Computed values

[r²SCAN] Ba5H(BO3)3 (C222_1): electrons per atom (filled shells, Ba 5p) = 5.9, band centre from the valence band top (filled shells, Ba 5p) = -10.83 eV, electrons per atom (filled shells, H 1s) = 1.7, band centre from the valence band top (filled shells, H 1s) = -0.26 eV, electrons per atom (filled shells, B 2p) = 1.1, band centre from the valence band top (filled shells, B 2p) = -3.85 eV
[r²SCAN] CePt4In (F-43m): electrons per atom (filled shells, In 5s) = 1.3, band centre from the Fermi level (filled shells, In 5s) = -5.48 eV, electrons per atom (filled shells, In 5p) = 1.8, band centre from the Fermi level (filled shells, In 5p) = -3.78 eV
[r²SCAN] Sc3AlN (Cmmm): electrons per atom (filled shells, Sc 3d) = 1.8, band centre from the Fermi level (filled shells, Sc 3d) = -2.08 eV, electrons per atom (filled shells, Al 3p) = 2.7, band centre from the Fermi level (filled shells, Al 3p) = -2.06 eV, electrons per atom (filled shells, N 2p) = 4.2, band centre from the Fermi level (filled shells, N 2p) = -4.42 eV
[r²SCAN+U] HgZnCoF6 (P-31c): electrons per atom (filled shells, F 2p) = 5.7, band centre from the valence band top (filled shells, F 2p) = -3.91 eV
[r²SCAN] Ba2Pt3RhO12 (R-3m): electrons per atom (filled shells, Ba 5p) = 5.9, band centre from the Fermi level (filled shells, Ba 5p) = -11.95 eV, electrons per atom (filled shells, Pt 5d) = 7.3, band centre from the Fermi level (filled shells, Pt 5d) = -4.51 eV, electrons per atom (filled shells, Rh 4d) = 6.7, band centre from the Fermi level (filled shells, Rh 4d) = -3.71 eV
[r²SCAN+rVV10] C15H24Cl2FeN24O8 (R3): electrons per atom (filled shells, Fe 3d) = 6.6, band centre from the valence band top (filled shells, Fe 3d) = -0.64 eV, electrons per atom (filled shells, C 2p) = 2.7, band centre from the valence band top (filled shells, C 2p) = -6.20 eV, electrons per atom (filled shells, O 2p) = 4.7, band centre from the valence band top (filled shells, O 2p) = -3.74 eV
[r²SCAN] MgPd12Al3 (P4/mmm): electrons per atom (filled shells, Pd 4d) = 9.3, band centre from the Fermi level (filled shells, Pd 4d) = -2.76 eV, electrons per atom (filled shells, Al 3p) = 1.9, band centre from the Fermi level (filled shells, Al 3p) = -3.89 eV
[r²SCAN+rVV10] C3H8N2S2 (P2_1/c): electrons per atom (filled shells, S 3p) = 4.5, band centre from the valence band top (filled shells, S 3p) = -1.50 eV
[r²SCAN+rVV10] ThIBr3 (C2/m): electrons per atom (filled shells, Th 6d) = 2.2, electrons per atom (filled shells, Th 5f) = 0.6, band centre from the valence band top (filled shells, Th 5f) = -1.22 eV, electrons per atom (filled shells, I 5p) = 5.2, band centre from the valence band top (filled shells, I 5p) = -1.12 eV, electrons per atom (filled shells, Br 4p) = 5.2
[r²SCAN+rVV10] Tl3LaCe2Se6 (C2/m): electrons per atom (filled shells, Ce 5d) = 1.7, electrons per atom (filled shells, Ce 4f) = 1.2, band centre from the valence band top (filled shells, Ce 4f) = -0.19 eV, electrons per atom (filled shells, Se 4p) = 4.6, band centre from the valence band top (filled shells, Se 4p) = -2.70 eV
[r²SCAN+rVV10] RbAgHgCl5 (C2/c): electrons per atom (filled shells, Rb 4p) = 6.0, band centre from the Fermi level (filled shells, Rb 4p) = -9.59 eV, electrons per atom (filled shells, Ag 4d) = 9.5, band centre from the Fermi level (filled shells, Ag 4d) = -3.39 eV, electrons per atom (filled shells, Hg 5d) = 9.9, band centre from the Fermi level (filled shells, Hg 5d) = -6.28 eV
[r²SCAN+rVV10] La6Ge3Se14 (P3): electrons per atom (filled shells, Se 4p) = 4.5, band centre from the valence band top (filled shells, Se 4p) = -2.50 eV